First-principles data

compound & symmetry & system & theory & remark & result & experiment \\
\hline
HfTi$_{2}$N$_{2}$O & I4mm, No. 107 & neutral antisite titanium on the hafnium sublattice (Ti$_\text{Hf}$), 30-atom supercell & LDA & - & density of states within about 0.4 eV of the Fermi level 0.452 states/eV per atom & - \\
AuBe5-type ZrNi5 & F-43m & neutral Ni-on-Zr antisite, 24-atom cell, Zr-rich & AM05 & doubtful: it includes the strain energy of another functional's geometry & formation energy 4.54 eV & - \\
(100)-oriented NiFe surface & C2, No. 5 & t$_{film}$ = 4.0 Å & r2SCAN & - & magnetic moment 1.87 μB/atom & - \\
Ge2SiN4 & Cc & neutral N vacancy (site 4 of 4), 28-atom cell & r2SCAN & - & mean outward shift of the defect site's first shell of neighbours -0.115 Å; largest shift of a host atom 0.208 Å & - \\
(111)-oriented fluorite-type CoSi$_{2}$ surface & Fm-3m, No. 225 & t$_{film}$ = 6.1 Å & PBE & - & work function 5.14 eV & CoSi2 (Fm-3m): work function = 4.4 eV \\
zinc-blende AlP & F-43m & (110) surface, 7.7 Å film & PBEsol & - & computed band gap 1.33 eV & bulk AlP (zincblende, F-43m): band gap = 2.45 eV (298 K, indirect) \\
(11-20)-oriented PbSnSSe surface & R3m, No. 160 & t$_{film}$ = 6.4 Å & r2SCAN+rVV10 & - & computed smallest direct gap 0.951 eV & - \\
NiAg2Al3 & P4/mmm & neutral H interstitial, 24-atom cell & WC & - & density of states within about 0.4 eV of the Fermi level 0.296 states/eV per atom & - \\
Mg$_{2}$Cd$_{2}$STe$_{3}$ & Pmm2, No. 25 & indium substitutional on cadmium (In$_\text{Cd}$) (next to 4 Te), 1 of 8 replaced & HSE06+D3(BJ) & doubtful & net spin moment of the cell 1 μB & - \\
TiMoFe$_{2}$ & P4/mmm, No. 123 & - & PET-OMat-S (machine-learned potential) & - & volume 12.9 Å³/atom & - \\
GaAl$_{4}$As$_{5}$ & R3m, No. 160 & sulfur substitutional on arsenic (S$_\text{As}$) (site 2 of 5), 1 of 15 replaced & LDA & doubtful: it includes the strain energy of another functional's geometry & substitution energy 0.02 eV & - \\
Cs$_{2}$PbCdBrCl$_{5}$ & Pmmm, No. 47 & - & r2SCAN & - & formation energy -1.73 eV/atom & - \\
Zn$_{2}$VAsO$_{7}$ & Cm, No. 8 & bromine substitutional on oxygen (Br$_\text{O}$) (site 3 of 5), 1 of 21 replaced & PBEsol & - & mean distance from the doped site to its nearest neighbour 2.381 Å; change in volume per atom 4.417 % & - \\
NaLiAg$_{2}$Cl$_{4}$ & Pmm2, No. 25 & neutral antisite silver on the lithium sublattice (Ag$_\text{Li}$), 32-atom supercell & PBE+D3(BJ) & - & computed widest gap near the Fermi level 1.586 eV; computed gap between filled and empty levels 1.586 eV & - \\
YLuCl$_{6}$ & C2, No. 5 & 2D slab, number of layers: 4 & PET-MAD-S 1.6+D3(BJ) (machine-learned potential) & - & cleavage energy 0.17 J/m2 & - \\
SnGeSiN$_{4}$ & Pm, No. 6 & aluminum substitutional on tin (Al$_\text{Sn}$) (site 1 of 2), 1 of 4 replaced & r2SCAN & doubtful & net spin moment of the cell 1 μB & - \\